{"formula": "BaFeN3", "sg": "P-1", "xc": "r2SCAN", "density of electronic states g(E) within roughly 0.4 eV on either side of the Fermi level [states/eV per atom]": 0.337, "spin polarization near E_F [%]": 15.32, "maximum spin magnetic moment on a single atom [Bohr magnetons]": 1.130}
{"formula": "TiCrIr6", "sg": "P-6m2", "case": "neutral Cr-on-Ir antisite (site 2 of 2), 24-atom cell", "xc": "PBEsol", "density of electronic states g(E) within roughly 0.4 eV on either side of the Fermi level [states/eV per atom]": 0.673, "spin polarization near E_F [%]": -1.14, "net spin magnetic moment per cell [Bohr magnetons]": 1.394, "maximum spin magnetic moment on a single atom [Bohr magnetons]": 1.719}
{"formula": "CaIrO3", "sg": "P6322", "case": "Pt substituting for Ir, 1 in 6", "xc": "r2SCAN+rVV10", "density of electronic states g(E) within roughly 0.4 eV on either side of the Fermi level [states/eV per atom]": 0.318}
{"formula": "In2Ni", "sg": "Fddd", "xc": "HSE06", "density of electronic states g(E) within roughly 0.4 eV on either side of the Fermi level [states/eV per atom]": 0.338}
{"formula": "Al6CuCo", "sg": "Pmmm", "case": "Cu_{Co}^0 defect, periodic cell with 32 atoms", "xc": "HSE06", "density of electronic states g(E) within roughly 0.4 eV on either side of the Fermi level [states/eV per atom]": 0.346}
{"formula": "PtIn2", "sg": "Fm-3m", "case": "Ga substituting for In, 3.85% Ga", "xc": "optB88-vdW", "density of electronic states g(E) within roughly 0.4 eV on either side of the Fermi level [states/eV per atom]": 0.385}
{"formula": "Ti5Ge2Sb", "sg": "I4/mcm", "case": "V_{Sb}^0 defect, periodic cell with 32 atoms", "xc": "v2-sregTM", "density of electronic states g(E) within roughly 0.4 eV on either side of the Fermi level [states/eV per atom]": 1.128}
{"formula": "Ga5Ti3", "sg": "Pmmm", "case": "Ga_{Ti}^0 defect (next to 10 Ga and 2 Ti), periodic cell with 32 atoms", "xc": "r2SCAN+SOC", "density of electronic states g(E) within roughly 0.4 eV on either side of the Fermi level [states/eV per atom]": 0.458}